## YbAuIn (space group P-62m, hexagonal)
r²SCAN results
total magnetic moment per atom: 0.00 Bohr magnetons per atom

## LaInO (space group P4/nmm), temperature: 300
Boltzmann equation in the hybrid HSE06 results
phonon ⟨Γ/ω⟩ at 300 K (HSE06, BTE): 11.05 %

## BaMg2S3 (space group Immm, orthorhombic)
r²SCAN+rVV10 results
enthalpy of formation: -1.92 eV/atom

## Na2SO4-V
HSE06 with spin-orbit coupling results
computed Eg: 7.15 eV

## spinel CdFe2O4 (space group Fd-3m, cubic)
r²SCAN+U results
computed EP at the smallest direct gap: 0.04 eV
computed blueshift of the optical absorption onset from the electronic band gap: 0.08 eV
Δn at 589 nm: 0.006
real part of the complex refractive index at 589 nm: 2.56
experimental value: refractive index 2.39 (at 589 nm)

## Ga2GeTe (space group I-42d)
r²SCANh results
atomic volume: 26.3 A^3/atom

## Cu2MgSiSeS3(11-2) surface (space group Cm, monoclinic)
r²SCAN results
surface energy: 0.59 J m-2

## CaZrN2 (space group R-3m)
r²SCANh results
total magnetic moment per atom: 0.00 Bohr magnetons per atom

## Bi3SbTe6 (space group P21/m, monoclinic)
HSE06 results
enthalpy of formation: -0.19 eV/atom

## MnSb3 (space group Im-3), (211) surface
r²SCAN results
surface energy: 0.53 J m-2

## Na2InBi5(100) surface (space group I4/mmm, tetragonal)
r²SCAN+rVV10 results
surface energy: 0.43 J m-2

## Mo3Zn2N(221) surface (space group P4132, cubic)
r²SCAN results
surface energy: 2.20 J m-2

## Bi2MgTe4 (space group R-3m)
r²SCAN's bands fitted to HSE06's (with spin-orbit coupling) results
HSE06+SOC band gap of the bands used: 0.19 eV

## Ba2Al3Si (space group Pmm2, orthorhombic)
r²SCAN results
r2SCAN electron-phonon resistivity at 300 K in the lowest-resistivity direction, including any SOC correction: 73.51 uOhm cm

## CdNi2TeO6 (space group R3, rhombohedral), gap: HSE06, wavelength: 589, thickness: 500
r²SCAN+U with independent particles and HSE06's gap results
variation of the optical absorption onset with polarisation: 0.18 eV
abs. coeff. (589 nm): 0.00 per μm
maximum theoretical power conversion efficiency (PCE) of a solar absorber layer 500 nm thick: 1.7 %
ion-clamped dielectric constant within the independent-particle approximation (IPA): 4.16
Abbe's number: 24.2

## TbBiSe3 (space group R3m)
full matrix elements in PBEsol, on HSE06's bands results
mobility of electrons from a full-matrix-element calculation: 100 cm2/V·s

## InGeTe2 (space group R-3m)
r²SCAN+rVV10 results
total magnetic moment per atom: 0.00 Bohr magnetons per atom

## TiSiO4 (space group Cmmm, orthorhombic), temperature: 300, mass of: Ti, mass: 178.5
Boltzmann equation in r²SCAN, with Ti's mass set to 178.5 results
share of κ_lat due to interband phonon tunnelling at 300 K (r2SCAN, Boltzmann equation, mass substitution on one element): 1.40 %
four-phonon contribution to the total scattering rate of heat-carrying phonons at 300 K with one element's mass modified (BTE, r2SCAN): 9.5 %
phonon mean free path at 50% cumulative lattice thermal conductivity at 300 K (BTE, r2SCAN, one element's mass changed): 36.2 nm
κph,a (300 K, r2SCAN BTE, modified mass for one atomic species): 19.32 W/(m K)
r2SCAN lattice thermal conductivity κ_lat in the b direction at 300 K from the Boltzmann transport equation with one element's mass altered: 20.80 W/(m K)
lattice thermal conductivity along the c axis at 300 K (BTE, r2SCAN, one element's mass modified): 34.86 W/(m K)

## Ba2Bi3(121) surface (space group Immm, orthorhombic)
r²SCAN+rVV10 results
electron work function: 3.25 eV

## La2O (space group P4/mmm, tetragonal)
r²SCAN results
atomic volume: 23.1 A^3/atom

## Y6CN2 (space group C2/m, monoclinic)
r²SCAN results
bulk modulus: 76 GPa

## LiGaS2(010) surface (space group Pna21, orthorhombic)
r²SCAN results
surface energy: 0.53 J m-2

## Nb2Mn3Ni (space group P63/mmc, hexagonal), u: 5.7, j: 1.1, double counting: fixed, bands: r2scan, kelvin: 600
r²SCAN+DMFT at 600 K with U = 5.7 eV, J = 1.1 eV and a fixed double counting, paramagnetic, with an assumed rate for phonons results
DMFT resistivity in the paramagnetic state at 600 K: 127 uOhm cm
S(600 K) from paramagnetic DMFT: 2 uV/K

## Mg4MnS5 (space group I-4, tetragonal)
r²SCAN+rVV10 results
maximum longitudinal piezoelectric strain coefficient: 5.84 pC/N
piezoelectric coefficient e33 along the direction of its maximum: 0.35 C/m2
highest e31,f of a substrate-clamped film: 0.32 C/m2
hydrostatic piezoelectric strain constant: 0.0 pC/N
largest shear component of the piezoelectric tensor dij: 10.1 pC/N

## ZnInAsSe (space group Pmn21, orthorhombic), carriers: holes
HSE06 with spin-orbit coupling where it matters, averaged at 300 K, over all directions results
direction-averaged hole mass from HSE06: 0.34 mₑ

## La5N4H (space group C2/m)
r²SCAN with the coupling to phonons results
γ (r2SCAN, with SOC correction if any): 11.91 mJ/(mol K²)

## Ag2CdSnSe2S2(100) surface (space group C2, monoclinic)
r²SCAN results
surface energy: 0.24 J m-2

## Cd2Si2AsP3 (space group C2, monoclinic)
r²SCAN results
density ρ: 4.27 g/cm3
formation energy with respect to competing phases: 3 meV atom⁻¹
E_coh: 3.33 eV/atom

## cubic perovskite KPaO3
a photodiode's simulation (drift-diffusion, with HSE06's gap and AMSET on r²SCAN's bands) results
remark: for evenly absorbed light, since the calculation absorbs none
photodiode 3 dB bandwidth: 0.63 GHz
saturation current density J_sat: 398.6 A/cm²

## olivine-type Ca2SiS4
HSE06 results
computed Eg: 4.26 eV

## Cd2SiS4 (space group I-42m, tetragonal)
strained cells' levels (r²SCAN, without spin-orbit coupling) results
deformation potential Ξ of the conduction band: 4.4 eV

## Dy2TeS2 (space group Immm, orthorhombic)
HSE06 results
density ρ: 5.70 g/cm3
formation energy with respect to competing phases: 1 meV atom⁻¹